First-principles data

GdAlO3(100) (Pnma) with a TiAlN2(001) (P4/mmm) [rock salt (100)] overlayer was studied in r2SCAN+rVV10 (remark: this method failed a lab check: work of separation), where its separation work equals 1.74 J/m2.

Within r2SCAN+rVV10, Ga2AsP(100) (P-4m2) [zincblende (110)] with a Nb(110) (Im-3m) overlayer (remark: this method failed a lab check: work of separation) is found to have a separation work of 2.72 J/m2.

Within r2SCAN+rVV10, ZnS(110) (F-43m) with a PrSF(001) (P4/nmm) overlayer is found to have a separation work of 0.21 J/m2, a shortest interfacial contact distance of 2.79 Å and a dipole potential step across the interface of -0.36 eV.

Within r2SCAN+rVV10, the CuZn(110)/Si2N2O(010) interface (remark: this method failed its lab check) is found to have an ideal work of separation (W_sep) of 1.81 J/m2, an effective work of adhesion min(W_sep, 2γ_metal) of 1.81 J/m2 and a Young contact angle θY of 83 deg.

Fm-3m TaN(100) on P-3m1 ZrTe2(0001) was studied in r2SCAN+rVV10, where its separation work equals 1.08 J/m2, its shortest interfacial contact distance equals 2.95 Å and its V_CPD equals -1.73 eV.

Within r2SCAN+rVV10, BaSrTi2O6(100) (I4mm) [perovskite (110)] with a SrNb2O6(010) (P21/c) overlayer is found to have a separation work of 2.06 J/m2, a shortest interfacial contact distance of 1.92 Å and a dipole potential step across the interface of 0.01 eV.

CaSO4(100) (Cmcm) with a ZrO2(111) (Fm-3m) overlayer was studied in r2SCAN+rVV10, where its separation work equals 0.86 J/m2, its shortest interfacial contact distance equals 2.18 Å and its dipole potential step across the interface equals -0.06 eV.

Within r2SCAN+rVV10, Li2O(111) (Fm-3m) with a LaGaO3(110) (Pnma) overlayer is found to have a separation work of 0.84 J/m2, a shortest interfacial contact distance of 1.89 Å and a dipole potential step across the interface of 0.55 eV.

Within r2SCAN+rVV10, InPO4(112) (Cmcm) with an In2Ge2O7(110) (C2/m) overlayer is found to have a separation work of 1.55 J/m2, a shortest interfacial contact distance of 2.06 Å and a dipole potential step across the interface of -0.62 eV.

MgB9N(0001) (R-3m) with a NbIr3(111) (Pm-3m) overlayer was studied in r2SCAN+rVV10 (remark: this method failed a lab check: work of separation), where its separation work equals 5.92 J/m2.

the Pd(001)/MgCO3(10−14) interface was studied in r2SCAN+rVV10 (remark: this method failed a lab check: a work of adhesion's change between two substrates), where its ideal work of separation (W_sep) equals 0.69 J/m2, its effective work of adhesion min(W_sep, 2γ_metal) equals 0.69 J/m2 and its Young contact angle θY equals 132 deg.

Within r2SCAN+rVV10, NbN(100) (Fm-3m) with a HfTe3(001) (P21/m) overlayer is found to have a separation work of 1.06 J/m2, a shortest interfacial contact distance of 3.02 Å and a V_CPD of 1.89 eV.